## Ga3AlP2As2 (Fmm2)
PBEsol results
remark: without LO-TO splitting
highest Γ-point phonon frequency: 410 1/cm

## hcp Ir (P6_3/mmc)
OFR2 results
D(E) averaged from about 0.4 eV below to about 0.4 eV above EF: 1.212 states/eV per atom

## SrMnGe (P4/nmm), -1% uniaxial strain along [001]
PBEsol results
lowest optical phonon frequency at Γ (imaginary shown as negative): 83.62 1/cm

## hexagonal TiClI3 (P6_3mc), 3 GPa
HSE06+D3 results
mean atomic volume: 34.1 Å3/atom